DFT results

When PbHg2Br3Cl3 (space group R3) is calculated with r²SCAN+rVV10, the formation energy is -0.84 eV per atom. We ran r²SCAN+rVV10 on hexagonal YZnSi (space group P6̄m2) and found that its formation energy is -0.73 eV per atom. We ran r²SCAN+rVV10 on rhombohedral La₂ThB₆C₃ (space group R3̄m) and found that its formation energy is -0.55 eV per atom. When BeHfF6 (space group P1) is calculated with rev-vdW-DF2, the formation energy is -3.63 eV per atom. When 1T-ZrS₂ is calculated with r²SCAN+rVV10, the formation energy is -1.80 eV per atom. When ZrS2 (P-3m1) is measured, the formation enthalpy is -577.4 kJ/mol (hexagonal, 298 K). When Cs3K2AuSb2 (space group P63/mmc) is calculated with r²SCAN+rVV10, the formation energy is -0.60 eV per atom. When AgNO3 (space group R3c) is calculated with r²SCAN+D4, the formation energy is -0.32 eV per atom. When AgNO3 (Pbca) is measured, the formation enthalpy is -124.4 kJ/mol (298 K). We ran r²SCAN+rVV10 on cubic La₃CuCl₃ (space group Pm3̄m) and found that its formation energy is -1.69 eV per atom. When cubic CsLi₂Sb (space group Fm3̄m) is calculated with hybrid DFT (HSE06), the formation energy is -0.39 eV per atom. When rhombohedral MgTl (space group R3̄m) is calculated with DFT (r2SCAN), the formation energy is -0.04 eV per atom. Measurements on MgTl (Pm-3m) find a formation enthalpy of -12 kcal/mol (298 K). We ran r²SCAN+rVV10 on orthorhombic CdZn₃O₄ (space group Pmn2₁) and found that its formation energy is -1.54 eV per atom. We ran DFT (r2SCAN) on HfAuAl (space group P63mc) and found that its formation energy is -0.62 eV per atom. We ran DFT (r2SCAN) on tetragonal BeSi₂As₂ (space group I4̄m2) and found that its formation energy is -0.22 eV per atom. We ran DFT-PBEsol on tetragonal LiPdH (space group P4/mmm) and found that its formation energy is -0.45 eV per atom. We ran r²SCAN+rVV10 on rhombohedral Li₄HgSb₂ (space group R3̄m) and found that its formation energy is -0.48 eV per atom. When hexagonal Li₂IrPt (space group P6̄m2) is calculated with r²SCAN+rVV10, the formation energy is -0.39 eV per atom. We ran r²SCAN+rVV10 on rhombohedral YBrF₂ (space group R3̄m) and found that its formation energy is -3.74 eV per atom. When SrRh2Si2 (space group I4/mmm) is calculated with DFT (r2SCAN), the formation energy is -0.98 eV per atom. We ran DFT-PBEsol on hexagonal TaVN₂ (space group P6̄) and found that its formation energy is -1.26 eV per atom. When orthorhombic BiO(IO₃) (space group Pca2₁) is calculated with DFT (r2SCAN), the formation energy is -0.79 eV per atom. When cubic NaSrAu₂ (space group Fm3̄m) is calculated with DFT-PBEsol, the formation energy is -0.47 eV per atom. We ran r²SCAN+rVV10 on hexagonal TlI (space group P6₃/mmc) and found that its formation energy is -0.70 eV per atom. In experiments on TlI (Cmcm), the formation enthalpy is -29.6 kcal/mol (single crystal, 298 K). When monoclinic Ca₂Pd₂Al (space group C2/c) is calculated with DFT (r2SCAN), the formation energy is -0.79 eV per atom. When CsNaS (space group P4/nmm) is calculated with r²SCAN+rVV10, the formation energy is -1.32 eV per atom. We ran hybrid DFT (HSE06) on tetragonal HgTh₂N₂Te₂ (space group P4₂/nmc) and found that its formation energy is -1.45 eV per atom. We ran DFT (r2SCAN) on orthorhombic MgCd₃ (space group Imm2) and found that its formation energy is -0.04 eV per atom. Experiment gives MgCd3 (P63/mmc) a formation enthalpy of -20.8 kJ/mol (298 K). We ran DFT (r2SCAN) on CaLu2H4O2 (space group Imm2) and found that its formation energy is -1.84 eV per atom. When orthorhombic LiInGa (space group Pnma) (no spin) is calculated with DFT (r2SCAN), the formation energy is -0.22 eV per atom. When rock salt YSb (space group Fm3̄m) is calculated with r²SCAN+rVV10, the formation energy is -1.41 eV per atom. Experimentally, it has a formation enthalpy of -53 kcal/mol (NaCl type). We ran r²SCAN+rVV10 on CrGeTe3 (space group R-3) and found that its formation energy is -0.30 eV per atom. When rhombohedral NiAlF₆ (space group R3̄) is calculated with r²SCAN+U, the formation energy is -2.83 eV per atom. When SrSn3 (space group P4mm) is calculated with DFT (r2SCAN), the formation energy is -0.40 eV per atom.